Calculations on a Zn atom (bonded to 4 O; 2.38 Å from the defect) at interstitial H (charge -1; as a hydroxyl; nearest metals Zn at 2.4 Å, Zn at 2.4 Å, Zn at 2.4 Å, Zn at 2.9 Å and Zn at 3.0 Å) in amorphous InGaZnO4 with HSE06 on r2SCAN geometries (remark: such values missed their lab check; a learned potential made the glass; metals trap two of the electrons, and in HSE06 such forms are almost never as stable as charge +1; includes a lasting rearrangement of the glass) yield a quadrupole coupling C_Q of ⁶⁷Zn of -26.9 MHz.